Ag2Hg2CdTe4 (I-42m) by r²SCAN+rVV10 → bulk elastic modulus 29 GPa
Hf3Ti2BeSb3 (P63/mcm), no spin by r²SCAN+rVV10 → bulk elastic modulus 135 GPa
Sc7ZrO4 (R3m, #160) by PBEsol → bulk elastic modulus 113 GPa
monoclinic ErNiO3 by r²SCAN+U → bulk elastic modulus 200 GPa
sillimanite (Al2SiO5) (Pnma, #62) by r2SCAN → bulk elastic modulus 174 GPa [experiment: bulk modulus = 170.8 GPa (sillimanite, 298 K, adiabatic, isotropic average)]
Mg2ZnSe6 (P21/c) by r²SCAN+rVV10 → bulk elastic modulus 60 GPa
BiNiO4 (I41md, #109) by r²SCAN+U → bulk elastic modulus 146 GPa
PbSnS2 (Pmc21) by r²SCAN+rVV10 → bulk elastic modulus 37 GPa
K8TaMo7O24 (P4/mmm) by r2SCAN → bulk elastic modulus 208 GPa
InBi3 (R-3m, #166) by r²SCAN+rVV10 → bulk elastic modulus 52 GPa
ordered TaGe0.5Si1.5 (P4mm, #99) by r2SCAN → bulk elastic modulus 183 GPa
Cu3TeSe2 (Imm2, #44) by r2SCAN → bulk elastic modulus 72 GPa
Sc2NbB5 (Cmcm) by r2SCAN → bulk elastic modulus 191 GPa
Rb3PO4 (Pnma) by r2SCAN → bulk elastic modulus 38 GPa
MoRuSi (Pnma) by r2SCAN → bulk elastic modulus 268 GPa
Mo2O3(PO4)2 (Pc) by r²SCAN+U → bulk elastic modulus 27 GPa
Nb3Tc4In2 (I4/mmm, #139) by PBEsol → bulk elastic modulus 162 GPa
Ta5Sb2As (I4/mcm, #140) by r²SCAN+rVV10 → bulk elastic modulus 196 GPa
IrSi (P213, #198) by r2SCAN → bulk elastic modulus 271 GPa
SrPt2Al (R-3m, #166) by PBEsol → bulk elastic modulus 73 GPa
DyNiCuSi2 (I-4m2, #119) by r2SCAN → bulk elastic modulus 139 GPa
Ca5Sb2Te2 (Cmce, #64) by r²SCAN+rVV10 → bulk elastic modulus 40 GPa
CuInSeS (I212121, #24) by r2SCAN → bulk elastic modulus 67 GPa
HfCuSi2 (P4/nmm, #129) by PBEsol → bulk elastic modulus 146 GPa
VReS4 (Pbcm, #57) by r²SCAN+rVV10 → bulk elastic modulus 56 GPa
Cu2ZnMn5Te8 (P-4m2, #115) by r2SCAN → bulk elastic modulus 46 GPa
WFeB (Pnma, #62) by r2SCAN → bulk elastic modulus 287 GPa
Ta2NbNi2RuB4 (Pmm2) by PBEsol → bulk elastic modulus 290 GPa
TlBa6Zr6SbO21 (R-3, #148) by r2SCAN → bulk elastic modulus 161 GPa
Zr2AlN (P63/mmc) by r2SCAN → bulk elastic modulus 151 GPa
CdGa2SnAs4 (I-42m) by r²SCAN+rVV10 → bulk elastic modulus 65 GPa
Ca9Sn3Si4O16I8 (P1, #1) by r²SCAN+rVV10 → bulk elastic modulus 36 GPa